First-principles data

crystal  space group  system  functional  result
TiTaRuCo  #99  -  PBE  density of states within about 0.2 eV of the Fermi level 0.696 states/eV per atom; mean Fermi velocity 3.106 10⁵ m/s; spin polarisation near the Fermi level 27.77 %; largest spin moment on one atom 1.304 μB; Drude plasma energy (mean over directions) 4.165 eV; Drude plasma energy (in the basal plane) 4.276 eV
La4PO4Cl  C2/m  on the lattice of Y4PO4Cl  PBE  electron effective mass 0.57 electron masses